Simulation summary

[DFT-PBEsol] MoTa2 in P-3m1: C33 = 301.0 GPa, C44 = 63.51 GPa, νH = 0.387, polycrystalline longitudinal elastic wave velocity vl = 4.493 km s⁻¹, vt (polycrystal) = 1.933 km s⁻¹, Debye temperature (elastic) = 254.1 K
[hybrid DFT (HSE06)] GaRh6Mo in P4/mmm: C33 = 442.7 GPa, C44 = 198.5 GPa, νH = 0.271, polycrystalline longitudinal elastic wave velocity vl = 6.332 km s⁻¹, vt (polycrystal) = 3.551 km s⁻¹, Debye temperature (elastic) = 491.9 K
[DFT (r2SCAN)] Li2MgSiS4 in I-42m: C33 = 56.31 GPa, C44 = 25.70 GPa, νH = 0.302, polycrystalline longitudinal elastic wave velocity vl = 6.105 km s⁻¹, vt (polycrystal) = 3.253 km s⁻¹, Debye temperature (elastic) = 398.0 K
[hybrid DFT (HSE06)] Zn4Pt3Rh in P4/mmm: C33 = 244.6 GPa, C44 = 98.89 GPa, νH = 0.337
[DFT-PBEsol] Pt3Ag5 in P4/mmm: C33 = 196.1 GPa, C44 = 62.79 GPa, νH = 0.372, polycrystalline longitudinal elastic wave velocity vl = 3.898 km s⁻¹, vt (polycrystal) = 1.759 km s⁻¹, Debye temperature (elastic) = 234.6 K
[DFT (r2SCAN)] W3Mo3Cr2N8 in P3m1: C33 = 781.1 GPa, C44 = 224.0 GPa, νH = 0.242
[DFT-PBEsol] PdPt2Si4 in R-3m: C33 = 352.2 GPa, C44 = 45.72 GPa, νH = 0.393, polycrystalline longitudinal elastic wave velocity vl = 4.938 km s⁻¹, vt (polycrystal) = 2.074 km s⁻¹, Debye temperature (elastic) = 278.5 K
[HSEsol] HfPd5Al in P4/mmm: C33 = 256.6 GPa, C44 = 84.93 GPa, νH = 0.315